Task: estimate the r²SCAN result for AlTi2O5 (201) (C2/m).
Answer: surface energy 1.00 J/m2